{"compound": "tetragonal V3Ru2", "space_group": "P4/mmm", "method": "PBEsol+DMFT", "maximum PM-phase persistent d-shell moment [μB]": 0.377, "instantaneous d-shell moment (maximum over sites) [μB]": 1.866, "effective mass enhancement": 1.311}
{"compound": "rhombohedral RbICl6", "space_group": "R-3m", "method": "GGA-PBEsol", "remark": "doubtful: two programs disagree under PBEsol", "reflectivity at 589 nm [%]": 34.01, "589 nm extinction coefficient": 0.700}
{"compound": "Pt7Al", "space_group": "Fm-3m", "method": "GFN1-xTB (tight binding)", "remark": "without LO-TO splitting", "highest Γ-point phonon frequency [cm-1]": 222}
{"compound": "triclinic ordered CsAl0.5Ga0.5C2O6", "space_group": "P-1", "method": "HSE06 hybrid DFT", "computed Eg^dir [eV]": 6.123}
{"compound": "monoclinic CsCrAs2S7", "space_group": "C2", "method": "LDA+U", "remark": "not the ground state", "magnetic moment [μB per atom]": 0.27}
{"compound": "Fe7Ni", "space_group": "Pmmm", "system": "-2.25% biaxial strain in the (001) plane", "method": "EAM (force field)", "ΔE vs. the undeformed cell [meV per atom]": 15.03, "average in-plane stress (tensile positive) [GPa]": -9.693}
{"compound": "Ag2CuAl", "space_group": "P4/mmm", "method": "EAM (force field)", "lowest Γ-point phonon frequency excluding acoustic modes (imaginary reported as negative) [cm-1]": 108.2}
{"compound": "tetragonal NbRu3", "space_group": "I4/mmm", "system": "-1.2% [001] uniaxial strain", "method": "DFT-LDA", "mean density of states in a window of roughly ±0.2 eV centred on EF [states/eV per atom]": 1.091, "Fermi velocity averaged over the Fermi surface [10⁵ m/s]": 4.320, "ΔE vs. the undeformed cell [meV per atom]": 1.980, "uniaxial stress (+ tensile, − compressive) [GPa]": -3.250}
{"compound": "rhombohedral Hg4Zn3Se2Te5", "space_group": "R3m", "system": "under +1.5% shear between [1-100] and [0001]", "method": "Stillinger-Weber (force field)", "ΔE vs. the undeformed cell [meV per atom]": 0.348, "shear stress τ [GPa]": 0.249}
{"compound": "cubic KSnTa2O6", "space_group": "Fm-3m", "method": "HSE06 hybrid DFT", "mean density of states in a window of roughly ±0.2 eV centred on EF [states/eV per atom]": 0.216}
{"compound": "orthorhombic Ba2Pd3O5", "space_group": "Cmmm", "system": "at p = 20 GPa", "method": "r2SCAN meta-GGA", "mean density of states in a window of roughly ±0.2 eV centred on EF [states/eV per atom]": 0.466}
{"compound": "trigonal InAl2B5N8", "space_group": "P3m1", "method": "rVV10", "computed band-gap energy [eV]": 0.00}
{"compound": "orthorhombic ordered ZrSiTe0.5Se0.25S0.25", "space_group": "Ama2", "method": "GGA-PBEsol", "formation energy per atom [eV per atom]": -1.05}
{"compound": "tetragonal Sr2HfNiO6", "space_group": "P4/mmm", "system": "ε_biax = -0.75% in the (110) plane", "method": "HSE06 hybrid DFT", "magnetic moment [μB per atom]": 0.00}
{"compound": "HfS2", "system": "2D form", "method": "r2SCAN meta-GGA", "EA [eV]": 5.03}
{"compound": "rhombohedral Sc2SiS", "space_group": "R-3m", "method": "RPA@r2SCAN", "formation energy per atom [eV per atom]": -1.38}
{"compound": "tetragonal LuCo2Ga2", "space_group": "I4/mmm", "method": "PBEsol+DMFT", "maximum PM-phase persistent d-shell moment [μB]": 0.132, "instantaneous d-shell moment (maximum over sites) [μB]": 1.425, "effective mass enhancement": 1.308}
{"compound": "orthorhombic PbVS3", "space_group": "Cmc2_1", "system": "alternating spin-up and spin-down (100) planes", "method": "HSE06 hybrid DFT", "highest spin moment of any atom [μB]": 1.099}
{"compound": "tetragonal Ba5AuZn4", "space_group": "P4/mmm", "method": "GGA-PBEsol", "formation energy per atom [eV per atom]": -0.23}
{"compound": "monoclinic Pd5Cu3", "space_group": "C2/m", "method": "r2SCAN meta-GGA", "mean density of states in a window of roughly ±0.4 eV centred on EF [states/eV per atom]": 1.144, "energy relative to the P4/mmm phase [meV per atom]": 74.05}
{"compound": "orthorhombic IrCu5", "space_group": "Cmmm", "method": "GGA-PBEsol", "volumetric mass density [g/cc]": 11.87, "⟨dNN⟩ [Å]": 2.518, "a-axis length [Å]": 3.694, "length of lattice vector b [Å]": 10.62, "c-axis lattice parameter [Å]": 3.638, "avg. NN distance at the Cu site (12 neighbors) [Å]": 2.560}
{"compound": "hexagonal FeGa2Al6", "space_group": "P-62m", "method": "HSE12s", "remark": "doubtful: it relaxed to a cell whose proportions differ from the given one's by over 8%", "volume per atom [A^3/atom]": 16.1}
{"compound": "TiTaCo4Ni2", "space_group": "Pmm2", "method": "PET-OMat-S (machine-learned potential)", "volume per atom [A^3/atom]": 11.8}
{"compound": "orthorhombic Y2TaN3O", "space_group": "Immm", "system": "in the unit cell of La2TaN3O", "method": "GGA-PBEsol", "computed band-gap energy [eV]": 0.38}